| crystal | space group | system | functional | remark | substitution energy [eV] |
|---|---|---|---|---|---|
| B3 MgTe | - | phosphorus dopant on a tellurium site, 1 in 16 | BEEF-vdW | doubtful: it includes the strain energy of another functional's geometry | 2.02 |
| Y6ScInN8 | P2/m | phosphorus dopant on a nitrogen site (site 3 of 4), 1 in 16 | r2SCAN+D3(BJ) | - | 2.05 |
| L10 NiPt | - | chromium dopant on a platinum site, 1 in 16 | r²SCAN | doubtful | 0.25 |
| Ir3Ni5Si8 | Cm | ruthenium dopant on an iridium site (6-fold site), 1 in 6 | SevenNet-l3i5 (machine-learned potential) | - | 0.12 |
| Y2Co3ZnGe4 | C222 | scandium dopant on an yttrium site, 1 in 6 | BEEF-vdW | doubtful: it includes the strain energy of another functional's geometry | 0.68 |
| BeHg3S4 | P1 | Al substituting for Hg (site 3 of 3), 1 in 12 | r2SCAN+SOC | doubtful: it includes the strain energy of another functional's geometry | -1.94 |
| Mg3Sc12Zr | P4/mmm | Cd substituting for Sc (site 2 of 5), 1 in 24 | r2SCAN+SOC | doubtful: it includes the strain energy of another functional's geometry | -0.06 |
| YScInAl | P4mm | Ga substituting for In, 1 in 8 | optPBE-vdW | doubtful: it includes the strain energy of another functional's geometry | -0.23 |
| BaSc4Al5 | P4/mmm | zinc dopant on an aluminum site (site 3 of 3), 1 in 20 | HSE | - | 0.08 |
| RbGeF2Cl | P21/m | tellurium dopant on a chlorine site, 1 in 6 | PBEsol+D3(BJ) | doubtful: it includes the strain energy of another functional's geometry | 2.94 |
| MgCr5Se8 | I-4m2 | vanadium dopant on a chromium site (4-fold site), 1 in 10 | SOGGA | - | -0.29 |
| Mg3HgS4 | Cmmm | arsenic dopant on a sulfur site (next to 2 Hg and 4 Mg), 1 in 16 | r2SCAN+D4 | doubtful: it includes the strain energy of another functional's geometry | 2.69 |
| IrPdNi2Si2 | P4mm | bismuth dopant on a silicon site (next to 1 Ir, 4 Ni and 4 Pd), 1 in 8 | vdW-DF2 | doubtful: it includes the strain energy of another functional's geometry | 3.04 |
| In2Ga6As5Sb3 | P3m1 | tin dopant on an antimony site (next to 1 Ga and 3 In), 1 in 9 | GGA-PBEsol | - | 0.28 |
| Y7Au2Te2 | Imm2 | Ag substituting for Au, 1 in 6 | r²SCAN | - | 1.51 |
| ZrTiSe4 | P2/m | gallium dopant on a titanium site, 1 in 4 | r2SCAN+rVV10 | - | 3.31 |
| KGaPo2 | I4/mcm | Ge substituting for Ga, 1 in 8 | r²SCAN | doubtful | 1.01 |
| Ge2Sb4Se3Te5 | Cm | I substituting for Se (next to 3 Sb), 1 in 9 | HSE | doubtful: it includes the strain energy of another functional's geometry | 0.46 |
| La2IrPd | Fm-3m | Mn substituting for Ir, 1 in 8 | r2SCAN+rVV10 | - | 1.68 |
| SrNi2Zn3 | P6/mmm | silver dopant on a nickel site, 1 in 12 | PET-OMat-S (machine-learned potential) | - | 0.22 |
| Ti6Ir7Al16 | Fm-3m | gold dopant on an iridium site (site 1 of 2), 1 in 7 | PET-OMat-S (machine-learned potential) | - | 0.96 |
| SrCa5Se6 | C2/m | arsenic dopant on a selenium site (site 1 of 2), 1 in 18 | GGA-PBEsol | - | 2.99 |
| OsCl4 | Cmmm | vanadium dopant on an osmium site, 1 in 6 | HSE06+D3(BJ) | doubtful: it includes the strain energy of another functional's geometry | -3.89 |
| willemite-type Zn2GeO4 | - | indium dopant on a zinc site (site 1 of 2), 1 in 12 | optB88-vdW | doubtful: it includes the strain energy of another functional's geometry | 1.32 |